Computed values

Formula & Space group & Functional & Shear modulus [GPa] & Tensile modulus [GPa] \\
\hline
NaYMgWO$_6$ & P2$_1$ & r2SCAN & 78 & 197 \\
MnCoSi$_4$ & P4/mmm & r2SCAN & 132 & 320 \\
Ag$_2$CuAsS$_4$ & I$\bar{4}$2m & r²SCAN+rVV10 & 19 & 52 \\
Ti$_2$N$_2$S & P6$_3$/mmc & r2SCAN & 71 & 189 \\